{"compound": "SiCl4 on α-cristobalite SiO2(101) with 4.9 F/nm²", "system": "coverage 0.61 per nm², intact", "method": "rev-vdW-DF2//r²SCAN+rVV10", "remark": "not checked against measurements", "energy of adsorption, negative when adsorption is favorable [eV]": -0.30}
{"compound": "amine-functionalized monoclinic HfO2(001) bearing 3.8 bridging NH2 and 3.8 bridging OH groups per square nanometer", "system": "surface Hf atom (bonded to 5 O and N, and to N of the adsorbate; 1.2 Å below the adsorbate-free surface's top heavy atom) beside intact adsorbed aniline, coverage 0.95 per nm²", "method": "PBEsol ΔSCF on r²SCAN+rVV10 geometries", "remark": "its lab check passed, but had no case like this; the surface is metastable, as it has a lower form; less sure for a transition metal in a compound", "Hf 4f7/2 core-level shift with respect to the substrate line [eV]": -0.22}
{"compound": "the gas-phase dissociative electron attachment e⁻ + TiCpBr3 → TiBr3⁻ + Cp", "method": "ωB97M-V//ωB97X-D3(BJ)", "remark": "not checked against measurements; far from the other functionals", "thermodynamic energy threshold E_thr at 0 K [eV]": 0.55}
{"compound": "wurtzite Al0.67Sc0.33N containing 16.7 at.% lanthanum relative to total cations", "system": "stress-free, one quasi-random Al24Sc16La8N48 cell", "method": "r²SCAN+rVV10", "static k value perpendicular to the c-axis at fixed strain": 13.52, "ε_33^S (static)": 16.73}
{"compound": "amorphous-phase AlN", "system": "reaction Al-N + NH3 → Al-NH2 + H-N of one molecule with one Al-N bond, at one 1.86 Å bond picked for a low transition state, with the attacked Al bonded to 4 N, and the leaving N to 4 Al at angles of 86°, 107° and 162° to the bond", "method": "rev-vdW-DF2 on r²SCAN+rVV10 geometries", "remark": "barely checked against measurements; a learned potential made the glass; other bonds change too; probably about 0.2 eV too low, to judge by coupled cluster on molecules; the search is unsure in glasses with a metal; includes the molecule's move from another atom, where it may react more easily; next to no barrier is left with zero-point energy; the attacked bond doesn't fully break", "barrier to reaction from the molecule's energetically most favourable state beside the bond [eV]": 0.11}
{"compound": "a 6-atom Zn cluster on bare α-Al2O3(0001)", "system": "unreacted with the surface", "method": "rev-vdW-DF2", "remark": "the same calculation in r2SCAN+rVV10 missed its lab check; the flat form isn't level", "energy of the heaped or upright form less the flat-lying form [eV]": 0.27}
{"compound": "fluorine incorporated in place of oxygen in an amorphous oxide of In, Ga and Zn in the atomic ratio 10:1:1", "method": "HISS", "remark": "a learned potential made the glass; not checked against measurements", "site-to-site spread (1σ) in the reaction energy of filling V_O from ½F2 (empty q = +2, filled q = +1, E_F at the CBM) [eV]": 0.39}
{"compound": "amorphous InGaZnO4 of low density (5.24 g/cm³)", "system": "In atom (bonded to 5 O; 3.60 Å from the defect) at an O vacancy holding two H (charge +2; as one H on metal and a hydroxyl; the missing O was bonded to 2 Ga and 1 Zn; nearest metals Ga at 1.9 Å, Ga at 1.9 Å, Zn at 2.6 Å, In at 3.6 Å and Ga at 3.8 Å)", "method": "LAK on r²SCAN geometries", "remark": "such values missed their lab check, which had only other elements; a learned potential made the glass", "¹¹⁵In NMR quadrupolar coupling parameter C_Q [MHz]": 192}
{"compound": "gaseous AlH(SiMe3)", "system": "name: hydrido(trimethylsilyl)aluminium", "method": "ωB97M-V without VV10//ωB97X-D3(BJ)", "remark": "not checked against measurements", "isotropic static electronic polarizability [Å^3]": 17.1}
{"compound": "adlayer of CoCp on Al/Co-terminated CoAl(110)", "system": "1.6 nm² cell", "method": "rev-vdW-DF2", "remark": "the program warned about an electronic state", "surface work function at 1.3 adsorbates/nm² [eV]": 4.32, "q_Bader per adsorbate (average, 1.3 nm⁻²) [e]": -0.34, "surface work function at 1.9 adsorbates/nm² [eV]": 4.27, "q_Bader per adsorbate (average, 1.9 nm⁻²) [e]": -0.41, "surface work function at 3.8 adsorbates/nm² [eV]": 4.06, "q_Bader per adsorbate (average, 3.8 nm⁻²) [e]": -0.46}
{"compound": "β-phase Si3N4(0001) with 6.0 OH and 6.0 NH per square nanometre and N2O adsorbed on it", "system": "coverage 0.67 per nm², intact", "method": "r²SCAN+rVV10", "remark": "the surface is metastable, as it has a lower form", "E_def(surface) [eV]": 0.01, "distortion energy of the adsorbate, E_dist,ads [eV]": 0.00, "interaction energy of the deformed adsorbate and surface [eV]": -0.29, "nonlocal correlation contribution to the adsorption energy (dispersion) [eV]": -0.13, "change in zero-point energy upon adsorption [eV]": 0.02, "highest harmonic wavenumber of the adsorbate [cm-1]": 2350}
{"compound": "substitutional Pt at the Co site 0.1 Å below the Co/Si-terminated CoSi(100) surface", "method": "BEEF-vdW on rescaled rev-vdW-DF2 geometries", "remark": "the same calculation in rev-vdW-DF2 missed its lab check on pure metals", "solute segregation energy (zero at the corresponding site 4.3 Å deep, negative where this site is more stable) [eV]": -1.37}
{"compound": "amorphous In-Ga-Zn-O (In:Ga:Zn = 1:3:2)", "system": "O vacancy (charge +1; the missing O was bonded to 1 In, 1 Ga and 1 Zn; nearest metals Ga at 1.7 Å, Zn at 2.0 Å, In at 2.5 Å, Ga at 3.1 Å and In at 3.4 Å)", "method": "DFT (r2SCAN)", "remark": "not checked against measurements; a learned potential made the glass; this form is never the stable one in HSE06", "RMS field spread σ_B of the whole In, Ga and H EPR hyperfine pattern about its center of gravity [mT]": 61.3, "RMS field spread σ_B of the whole In, Ga and H EPR hyperfine pattern about its center of gravity (largest single-nucleus contribution excluded) [mT]": 6.0, "normalized participation ratio of the spin density (~170-atom cell)": 0.042}
{"compound": "ruthenium cluster (n = 6) on a monolayer WS2 support", "system": "lowest heaped or upright form", "method": "r²SCAN+rVV10", "remark": "its magnetic state differs between methods", "minimum Ru–Ru distance within the cluster [angstrom]": 2.48, "d_min(S_surf) [angstrom]": 2.19, "cluster net charge from Bader analysis [e]": 0.85, "sum of the Hirshfeld spin moments of the cluster atoms [μB]": 9.3, "adhesion energy relative to the free cluster frozen in its supported geometry (positive = bound) [eV]": 5.75}
{"compound": "gaseous Ti(SiH3)4", "system": "name: tetrakis(silyl)titanium", "method": "ωB97M-V without VV10//ωB97X-D3(BJ)", "remark": "not checked against measurements", "isotropic static electronic polarizability [Å^3]": 28.0}
{"compound": "layered hexagonal GaN alloyed with La (16.7% of the cation sublattice), flat layers imposed", "system": "clamped to the wurtzite phase's (0001) plane at -2% biaxial strain, one quasi-random Ga40La8N48 cell", "method": "HSE06 on r²SCAN+rVV10 geometries", "remark": "this method missed its lab check", "calculated energy gap (counting any defect levels) [eV]": 2.02}
{"compound": "unpassivated silicon (100) in the p(2×2) tilted-dimer structure", "system": "Cl atom (in Cl3Hf; bonded to Hf; one of 3 alike) of the adsorbed product of the step HfCl4 → HfCl3* + Cl*, coverage 0.85 per nm²", "method": "r²SCAN+rVV10", "remark": "the product may have lower forms", "Cl–Hf bond length [angstrom]": 2.38, "height above the topmost non-hydrogen atom of the adsorbate-free surface [angstrom]": 1.4}
{"compound": "gas-phase dissociation SiMe(OH)2 → Si(OH)2 + CH3", "method": "B2GP-PLYP-D3(BJ)//ωB97X-D3(BJ)", "remark": "not checked against measurements", "BDE at 0 K [eV]": 1.70}
{"compound": "the reaction Ru(CH2CHCHCH2)(PhEt)* + O* → Ru(CH2CHCHCH2)* + cyclo[C(CH2CH3)CH(O)CHCHCHCH]* on Ru(10-15)", "system": "PhEt: ethylbenzene", "method": "harmonic transition-state theory on optB88-vdW//rev-vdW-DF2", "remark": "the same calculation in rev-vdW-DF2 missed its lab check on barriers; the path may rise further; a much lower path may exist; only an estimate, as no saddle converged", "log₁₀(k_1/s⁻¹), forward step, per site with θ = 1 for each adsorbed reactant, T = 200 °C": -24.1, "log₁₀(k_1/s⁻¹), forward step, per site with θ = 1 for each adsorbed reactant, T = 300 °C": -18.2, "log₁₀(k_1/s⁻¹), forward step, per site with θ = 1 for each adsorbed reactant, T = 400 °C": -14.0, "base-10 logarithm of the per-site reverse rate constant in s⁻¹ at 300 °C and unit coverages": -16.8}
{"compound": "CH3CH(CH3)O/Ir(111) adsorption system", "method": "rev-vdW-DF2", "shortest O-Ir distance (adsorbate O, surface Ir) [angstrom]": 2.17, "internal C-C bond length of the adsorbate [angstrom]": 1.51, "d(C–O) in the adsorbate [angstrom]": 1.47}
{"compound": "amorphous Si2N2O surface with 1.7 NH2/nm², 3.4 OH/nm² and 3.4 NH/nm²", "system": "etch step (*NH)(*O)SiF2 + HF(g) + HF(g) → (*O)SiF3···*NH2 + HF(g) (HF adding across the Si-N back bond, with a second HF as the proton's relay; once the site has reacted with 1 HF), at the Si that starts bonded to F at 1.58, F at 1.60, O at 1.62 and N at 1.68 Å, 1.18 nm² cell", "method": "r²SCAN+rVV10", "remark": "one patch of a glass that a learned potential made; one site of one small amorphous model; the surface is metastable, as it has a lower form", "Hirshfeld partial charge on the reacting nitrogen in the transition state [e]": -0.19}
{"compound": "bare Mo(110)", "system": "ordered monolayer of the carboxylic acid C9H18O2 (R-COOH → RCOO* + ½ H2, R = octyl), 3.58 molecules per nm², 1 per cell", "method": "rev-vdW-DF2", "remark": "this kind of calculation missed its lab check; a carboxylate has bent over, and binds through its carbon too", "d_SAM (top uncoated-surface atom to top adsorbate atom, excl. H) [angstrom]": 8.4}
{"compound": "unsupported (011) nanosheet comprising 10 cationic layers of orthorhombic Pca21-ZrO2", "system": "polar axis c, bare, faces named by its polarization as cut", "method": "r²SCAN on r²SCAN+rVV10 geometries", "remark": "not checked against measurements; the film left that phase as it relaxed, and what it became depends on the search", "surface excess energy per unit area relative to the parent crystal, averaged over both sides [J/m^2]": 1.339, "total energy relative to the bulk m-phase (P21/c) [meV per cation]": 366.3, "E_vac at the face with positive polarisation charge referenced to E_vac at the face with negative polarisation charge [eV]": 0.00}
{"compound": "oxygen-vacancy–hydrogen complex near the interface of an amorphous Al2O3 film on amorphous InGa3Zn2O8", "system": "4.9 Å into the amorphous InGa3Zn2O8 from interface 1", "method": "hybrid DFT (HSE06)", "remark": "one site in one model; shallow levels aren't counted; the passivant doesn't stay bonded at the defect; includes a wider rearrangement of the stack; its depth differs with its charge", "stable charge state q at E_F = E_V (amorphous InGa3Zn2O8) [e]": 3, "stable charge state at the CBM of amorphous InGa3Zn2O8 [e]": 1}
{"compound": "tetragonal (P42/nmc) HfO2 with La on 6.25% of the cation sites and compensating vacancies on 1.56% of the O sites", "system": "clamped to the polar phase's (001) plane at -1% biaxial strain, in its own lowest orientation, one quasi-random Hf30La2O63 cell", "method": "r²SCAN+rVV10", "remark": "this method missed its lab check; the tetragonal cell is distorted, and is tetragonal only on average", "ε_r^S (static, mean)": 27.0, "static ε_zz at fixed strain, z along the film normal and the fourfold axis normal to z": 33.7, "smallest principal component of the clamped static dielectric tensor": 22.1, "intermediate principal component of the static permittivity tensor (clamped)": 25.0, "largest principal static dielectric constant at fixed strain": 33.9}
{"compound": "Zr4NiP (zirconium nickel phosphide)", "space_group": "P4/mcc", "system": "r2SCAN structure", "method": "r²SCAN + Boltzmann transport with a constant mean free path", "remark": "not checked against measurements", "transverse ordinary magnetoresistance Δρ/ρ_0 (three-axis mean, B × mean free path = 100 T·nm) [%]": 5.5, "transverse ordinary magnetoresistance Δρ/ρ_0 (three-axis mean, B × mean free path = 1000 T·nm) [%]": 120, "three-axis-averaged longitudinal orbital magnetoresistance at Bλ = 100 T·nm [%]": 2.1, "three-axis-averaged longitudinal orbital magnetoresistance at Bλ = 1000 T·nm [%]": 27}
{"compound": "initially bare Cu(111), after adsorbing 18.2 N per nm²", "system": "reaction 1/2 N2(g) → N(surface), 0.66 nm² cell", "method": "rev-vdW-DF2//r²SCAN+rVV10", "remark": "r2SCAN+rVV10 missed its lab check; a rebuilt layer, which a real surface needn't reach", "ΔE_r averaged over coverage from 0 to this value [eV]": 1.17, "mean reaction energy between 13.7 nm⁻² and this coverage [eV]": 1.35}
{"compound": "the gas-phase dissociation EtOH → CH2CH2OH + H", "system": "parent molecule: ethanol", "method": "ωB97M-V//ωB97X-D3(BJ)", "remark": "not checked against measurements", "BDE at 0 K [eV]": 4.31}
{"compound": "clean RuAl(110) surface", "system": "surface Ru atom (bonded to 6 Al and 4 Ru, and to C and Al of the adsorbate; 0.2 Å above the adsorbate-free surface's top heavy atom) beside intact adsorbed AlMe2Cl, coverage 1.00 per nm²", "method": "PBEsol ΔSCF on r²SCAN+rVV10 geometries", "remark": "its lab check passed, but had no case like this; its calibration, in a metal, may not carry over; at best metastable, as a reacted form is lower", "Ru 3d5/2 binding energy (referenced to the Fermi level, calibrated to one measured line) [eV]": 278.91}
{"compound": "AuBe5-type Cu5Lu", "system": "r2SCAN structure", "method": "HSE06 + Boltzmann transport with a constant mean free path", "remark": "the same calculation in r2SCAN missed its lab check", "Hall carrier concentration n_H at 295 K (from the magnitude of the mean R_H) [×10²² cm⁻³]": 7.97, "μ_H(295 K) per nm of mean free path [cm² V⁻¹ s⁻¹]": 0.646}
{"compound": "the gas-phase dissociation AuCl(C2H4) → AuCl + C2H4", "method": "CCSD(T)//ωB97X-D3(BJ)", "remark": "not checked against measurements", "BDE at 0 K [eV]": 2.07}
{"compound": "Si-Si oxidation in the SiH2(SiH3)-SiH3 silicon cluster model by H2SO5(aq)", "system": "3 further explicit waters, etchant at 1 mol/L, its parts already together, one-step oxidation", "method": "ωB97M-V/C-PCM//B3LYP-D4", "remark": "this method missed its lab check; the change with temperature is unreliable", "log10 of the per-bond transition state theory rate in s⁻¹ at 80 °C with 1 M preformed etchant complex": -9.9, "log10 of the per-bond transition state theory rate in s⁻¹ at 130 °C with 1 M preformed etchant complex": -8.1}